Within r2SCAN-D4//ωB97X-D3(BJ), gaseous Mo(NCMe)2⁻ (quartet, anion of: bis(acetonitrile)molybdenum) is found to have a ΔE_el(quartet → doublet) of 0.18 eV.